Crystal	System	Functional	Remark	Result
O-terminated TiN(111) (1 ML of O on the sites of the next N layer, with H on one third of the O atoms)	surface O atom (bonded to 3 Ti, and to Mo of the adsorbate; 0.1 Å above the adsorbate-free surface's top heavy atom) beside reacted Mo(NMe2)4 (turned into C8H27MoN4 (with H3 from the slab, on O)), coverage 1.08 per nm²	PBEsol ΔSCF on r2SCAN+rVV10 geometries	its lab check passed, but had no case like this; an idealized termination; other products may be lower	O 1s XPS peak position on a Fermi-referenced binding-energy scale calibrated with one measured line 530.83 eV
amorphous SiO₂ surface with Si-CH₃ species at an areal density of 4.1 nm⁻²	surface O atom (bonded to 2 Si, and to Al of the adsorbate; 1.5 Å below the adsorbate-free surface's top heavy atom) beside intact adsorbed AlMe2Cl, coverage 0.69 per nm²	PBEsol ΔSCF on r2SCAN+rVV10 geometries	its lab check passed, but had no case like this; one small patch, and a learned potential made the glass	O 1s XPS peak position on a binding-energy scale zeroed at the adsorbate-free surface's vacuum level and calibrated with one measured line 537.97 eV; XPS chemical shift of O 1s from the substrate component 0.67 eV
hydroxylated monoclinic HfO₂ (1̄11) facet with 2.3 terminal OH and 2.3 μ-OH groups per nm²	surface O atom (bonded to 2 Hf, and to Hf of the adsorbate; 0.7 Å below the adsorbate-free surface's top heavy atom) beside the adsorbed product of the step O-H* + O-HfBr3* → (O)2HfBr2* + HBr (earlier: HfBr4 binds at O-H and loses Br as HBr), coverage 0.76 per nm²	r2SCAN ΔSCF on r2SCAN+rVV10 geometries	its lab check passed, but had no case like this; the product may have lower forms	O 1s XPS peak position on a binding-energy scale zeroed at the adsorbate-free surface's vacuum level and calibrated with one measured line 535.26 eV; XPS chemical shift of O 1s from the substrate component 0.05 eV; O 1s CLS in the initial-state approximation, relative to the substrate peak -0.06 eV; O 1s XPS shift due to final-state effects, measured from the substrate's own peak 0.11 eV
clean amorphous InGaZnO₄	surface O atom (bonded to 2 Zn, and to Si of the adsorbate; 0.1 Å above the adsorbate-free surface's top heavy atom) beside reacted SiH2I2 (split into H2ISi (on O) and I (on Zn)), coverage 0.86 per nm²	r2SCAN ΔSCF on r2SCAN+rVV10 geometries	its lab check passed, but had no case like this; one small patch, and a learned potential made the glass; other products may be lower	O 1s XPS peak position on a binding-energy scale zeroed at the adsorbate-free surface's vacuum level and calibrated with one measured line 537.18 eV; XPS chemical shift of O 1s from the substrate component 1.15 eV; O 1s CLS in the initial-state approximation, relative to the substrate peak 0.48 eV; O 1s XPS shift due to final-state effects, measured from the substrate's own peak 0.67 eV
clean m-ZrO₂(1̄11)	surface O atom (bonded to O and 3 Zr; 2.4 Å below the adsorbate-free surface's top heavy atom) beside reacted XeF2 (split into Xe (on Zr) and 2 × F (on Zr)), coverage 0.75 per nm²	PBEsol ΔSCF on r2SCAN+rVV10 geometries	its lab check passed, but had no case like this; other products may be lower	O 1s XPS peak position on a binding-energy scale zeroed at the adsorbate-free surface's vacuum level and calibrated with one measured line 537.25 eV; XPS chemical shift of O 1s from the substrate component 1.91 eV
Ru(0001), with a full layer of H in fcc hollows	O atom (bonded to N) of intact adsorbed NO, coverage 0.99 per nm²	RPBE ΔSCF on r2SCAN+rVV10 geometries	a bond of the surface opens	O 1s XPS peak position on a Fermi-referenced binding-energy scale calibrated with one measured line 530.53 eV
amorphous Al2O3 with 7.2 OH per nm²	O atom (bonded to S, and to Al of the surface) of intact adsorbed MeSO3H, coverage 0.90 per nm²	r2SCAN ΔSCF on r2SCAN+rVV10 geometries	its lab check passed, but had no case like this; one small patch, and a learned potential made the glass; the surface is metastable, as it has a lower form; at best metastable, as a reacted form is lower	O 1s XPS peak position on a binding-energy scale zeroed at the adsorbate-free surface's vacuum level and calibrated with one measured line 538.14 eV; XPS chemical shift of O 1s from the substrate component 2.11 eV; O 1s CLS in the initial-state approximation, relative to the substrate peak 1.59 eV; O 1s XPS shift due to final-state effects, measured from the substrate's own peak 0.52 eV
orthorhombic HfO2(100) on amorphous SiO2	mean line of the regular O atoms inside the orthorhombic HfO2 in a stack	HSE06 ΔSCF	one small model of the interface	core-level O 1s binding energy (from the valence band maximum of orthorhombic HfO2, calibrated to one measured line) 527.34 eV